Simulation summary

When Mg substituting for Al at the Σ5 (310)[001] symmetric tilt grain boundary in L12 Al3Sc (substituting for Al 2.2 Å from the boundary plane, one solute atom per 1.06 nm²) is calculated with r2SCAN (remark: not checked against measurements), the solute segregation energy, referenced to a substitutional site in bulk Al₃Sc (negative values favour segregation) is -0.06 eV.